DFT results

bare Ru(0001) surface, band of the bend of CH bonded to two C and Ru (mixed with the bend of CH bonded to two C; the 3rd highest in wavenumber of 6 such; 2 modes per cell) at the reacting site before the step C5H5* + H* → CpH (earlier: CpH dissociates at a bond to H), in-plane cell area of 1.0 nm² by r2SCAN+rVV10 => relative weight of the specified vibration in the band 62 %
(0001) face of beta-Si3N4 carrying 6.0 NH2 sites and 6.0 NH sites per nm², band of the bend of NH bonded to Hf and N (mixed with the twist of NH2 bonded to Hf and N; one mode per cell) at the reacting site after the step N-HfCl3* + N2H4 → N-HfCl2(NHNH2)* + HCl (earlier: HfCl4 binds at N-H and loses Cl as HCl), in-plane cell area of 1.5 nm² by r2SCAN+rVV10 (remark: the product may have lower forms) => relative weight of the specified vibration in the band 68 %
α-cristobalite SiO2(101) surface with 4.9 single silanol groups per nm², band of the bend of OH bonded to Si (mixed with the Si-O stretch of OH bonded to Si; the higher in wavenumber of 2 such; 2 modes per cell) at the reacting site after the step Zn-O-H* + HfCl4 → Zn-O-HfCl3* + HCl (earlier: ZnMe2 binds at O-H and loses Me as CH4, then H2O replaces the grafted group's Me with OH, releasing CH4), in-plane cell area of 1.6 nm² by r2SCAN+rVV10 (remark: the product may have lower forms) => relative weight of the specified vibration in the band 61 %
Si(100)-(2×1), with one H on each dimer atom, band of the bend of CH bonded to two C (mixed with the C-C stretch of CH bonded to two C; bend of CH bonded to two C and Si; the 4th highest in wavenumber of 7 such; one mode per cell) at the reacting site after the step Si-H* + CoCp2 → Si-C5H5* + CoH(C5H5), 1.2 nm² cell by r2SCAN+rVV10 (remark: the product may have lower forms) => relative weight of the specified vibration in the band 41 %
bare p(2x2) Ge(100) slab with buckled Ge–Ge dimers, band of the skeletal bend at N bonded to two C and Ge (mixed with the skeletal bend at Ge bonded to three Ge and N; one mode per cell) at the reacting site after the step Hf(NEtMe)4 → Hf(NEtMe)3* + NEtMe*, in-plane cell area of 1.3 nm² by r2SCAN+rVV10 (remark: the product may have lower forms) => relative weight of the specified vibration in the band 35 %
bare Mo(110) surface, band of the bend of NH bonded to C and two Mo (mixed with the bend of CH bonded to two C and Mo; the 3rd highest in wavenumber of 3 such; one mode per cell) at the reacting site after the step aniline → NHPh* + H* (aniline dissociates at a bond to H), in-plane cell area of 1.1 nm² by r2SCAN+rVV10 (remark: the product may have lower forms) => relative weight of the specified vibration in the band 55 %
OH-covered monoclinic HfO2(-111) (2.3 terminal OH nm⁻², 2.3 bridging OH nm⁻²), band of the antisymmetric Hf-O stretch of OH bonded to two Hf (mixed with the Hf-F stretch of F bonded to Hf and W; one mode per cell) at the reacting site after the step O-H* + WF6 → O-WF5* + HF, in-plane cell area of 1.3 nm² by r2SCAN+rVV10 (remark: other bonds also changed, which the equation doesn't show; the product may have lower forms; less sure, as it couples to atoms that were held) => relative weight of the specified vibration in the band 35 %
a-InGaZnO4 with 6.9 surface OH sites per nm², band of the bend of OH bonded to Ga and In (mixed with the bend of OH bonded to two Zn; the lower in wavenumber of 2 such; one mode per cell) at the reacting site before the step O-H* + HfCl4 → O-HfCl3* + HCl, in-plane cell area of 1.2 nm² by r2SCAN+rVV10 (remark: one small patch, and a learned potential made the glass) => relative weight of the specified vibration in the band 79 %
hydroxylated α-Al2O3(0001) slab bearing 15.3 bridging OH per square nanometer of surface, band of the rock of CH3 bonded to Si (mixed with the bend of OH bonded to two Al; 4 modes per cell) at the reacting site before the step O-H* + O-SiMe2(NMe2)* → (O)2SiMe2* + HNMe2 (earlier: SiMe2(NMe2)2 binds at O-H and loses NMe2 as HNMe2), in-plane cell area of 1.4 nm² by r2SCAN+rVV10 => relative weight of the specified vibration in the band 59 %
bare Ir(111) surface, band of the antisymmetric deformation of CH3 bonded to N (mixed with the umbrella of CH3 bonded to N; the lower in wavenumber of 2 such; one mode per cell) at the reacting site after the step Ti(NMe2)4 → Ti(NMe2)3* + NMe2*, in-plane cell area of 1.0 nm² by r2SCAN+rVV10 (remark: the product may have lower forms) => relative weight of the specified vibration in the band 73 %
bare Co(0001) surface, band of the skeletal bend at C bonded to two C, Co and N (mixed with the skeletal bend at CH bonded to two C and Co; the 2nd highest in wavenumber of 3 such; one mode per cell) at the reacting site after the step aniline → NHPh* + H* (aniline dissociates at a bond to H), in-plane cell area of 0.8 nm² by r2SCAN+rVV10 (remark: the product may have lower forms) => relative weight of the specified vibration in the band 26 %
bare W(110) surface, band of the skeletal bend at N bonded to two C and two W (mixed with the antisymmetric W-N stretch of N bonded to two C and two W; the 2nd highest in wavenumber of 3 such; one mode per cell) at the reacting site after the step SiMe3(NMe2) → SiMe3* + NMe2*, in-plane cell area of 1.1 nm² by r2SCAN+rVV10 (remark: the product may have lower forms) => relative weight of the specified vibration in the band 42 %
NH2/H-terminated GaN(10-10) (one NH2 on each surface Ga, one H on each surface N), band of the rock of NH2 bonded to Ga and Hf (one mode per cell) at the reacting site after the step N-H* + HfCl4 → N-HfCl3* + HCl, in-plane cell area of 1.0 nm² by r2SCAN+rVV10 (remark: the product may have lower forms) => relative weight of the specified vibration in the band 67 %